Calculated properties

[r2SCAN meta-GGA] amorphous Ta50Si20N30 (remark: not checked against measurements; a learned potential made the glass; so fast a quench may leave fewer than a real film has): mean number of N neighbors of a Si atom (within 2.2 Å) = 0.1